Calculated properties

Calculations on Zr$_2$SrBaO$_6$ [Pmm2, #25] with MACE-MPA-0 (machine-learned potential) yield a minimum optical phonon frequency ω$_{min}$ at the Γ point (imaginary modes negative) of 54.45 cm⁻¹. Calculations on Cd3PBi [Cmme] with PET-OMat-S (machine-learned potential) yield a minimum optical phonon frequency ω$_{min}$ at the Γ point (imaginary modes negative) of -70.01 cm⁻¹. With PET-OMat-S (machine-learned potential), we obtain for SnIn$_2$AgAu$_4$ [Pmm2, #25] a minimum optical phonon frequency ω$_{min}$ at the Γ point (imaginary modes negative) of 10.04 cm⁻¹. Calculations on Nb3VC2 [P3m1] (+3.6% shear strain between [0001] and [11-20]) with r2SCAN yield a minimum optical phonon frequency ω$_{min}$ at the Γ point (imaginary modes negative) of 51.99 cm⁻¹.